Computed values

compound; case; theory; remark; result
SiF3 on Si-terminated tetragonal MoSi2(112) in the presence of preadsorbed fluorine (14.5 × 10¹⁴ atoms/cm²); simulation cell of 1.24 nm² in the surface plane; optB88-vdW//rev-vdW-DF2; "the same calculation in rev-vdW-DF2 missed its lab check on clean surfaces; the surface itself rearranges; the layer rearranges into a higher form than its reference, and a lower one may exist; an adsorbed state may be short-lived; the layer has a lower arrangement that the search missed; may include a further rebuilding of the surface"; "formation energy referenced to gas-phase HF, SiH4 and H2 -3.62 eV; change in E_ads with respect to the pristine surface (positive = less strongly bound) 1.20 eV"
amorphous oxide of In and Ga in the atomic ratio 1:5; "Ga atom (bonded to 6 O; 2.82 Å from the defect) at interstitial H (charge +1; as a hydroxyl; nearest metals Ga at 2.3 Å, Ga at 2.4 Å, Ga at 2.5 Å, Ga at 2.8 Å and Ga at 3.4 Å)"; LAK on r2SCAN geometries; "such values missed their lab check; a learned potential made the glass; includes a lasting rearrangement of the glass"; ⁷¹Ga quadrupole coupling C_Q (eQV_zz/h) 15.0 MHz
H atom elimination from GeH2F2 upon gas-phase electron capture to leave the GeHF2⁻ anion; -; r2SCAN-D4//ωB97X-D3(BJ); not checked against measurements; thermodynamic threshold (T = 0 K) 0.88 eV
asymmetric 52.2° grain boundary (5 -11 3)/(-5 -9 7) (Σ31) in bcc Mo; -; r2SCAN; not checked against measurements; grain boundary energy (γ_gb) 2.04 J m-2
an isolated pair of neutral B and Au atoms; lowest electronic state found, spin-unrestricted; scalar-relativistic r2SCAN; -; "net number of unpaired electrons at 1.1 Å 0.00; net number of unpaired electrons at 1.2 Å 0.00; net number of unpaired electrons at 1.3 Å 0.00; net number of unpaired electrons at 1.4 Å 0.00; net number of unpaired electrons at 1.5 Å 0.00; net number of unpaired electrons at 1.6 Å 0.00"
gas-phase reaction Ti(GeH3)Cl3⁻ → TiCl3 + GeH3⁻; -; ωB97M-V//ωB97X-D3(BJ); not checked against measurements; fragmentation energy at 0 K 2.76 eV
the gas-phase dissociative ionization e⁻ + GeMe3(SMe) → GeMe2(SMe) + CH3⁺ + 2 e⁻; -; r2SCAN-D4//ωB97X-D3(BJ); not checked against measurements; thermodynamic threshold (T = 0 K) 13.17 eV
WCl5 + Si(NH2)(OSiH3)3 → W(NH2)Cl4 + SiCl(OSiH3)3 transition state (gas phase); "doublet path; second reactant: a molecular model of an amino group on oxide; surface modeled: silicon oxynitride"; ωB97X-D3(BJ); -; "r(Si–Cl) for the bond being formed 2.13 Å; MBO of the forming Si–Cl bond 0.84"